Simulation summary

## L12 yttrium trialuminide [Pm-3m]
PET-MAD-S 1.6 (machine-learned potential) results
lowest optical phonon at the zone centre (negative if imaginary): 154.3 cm⁻¹

## Cd2SeTe [R-3m]
PET-MAD-S 1.6 (machine-learned potential) results
lowest optical phonon at the zone centre (negative if imaginary): 36.27 cm⁻¹